Calculated properties

Co₄Pd intermetallic in R3̄m, (101̄1) facet, 8.8 Å film / HSE06 (remark: doubtful: it includes the strain energy of another functional's geometry) / surface formation energy: 1.5 J/m^2
Ag3Cu2Al3 in R3m, (11-20) surface, 5.7 Å film / BEEF-vdW (remark: doubtful: it includes the strain energy of another functional's geometry) / surface formation energy: 1.0 J/m^2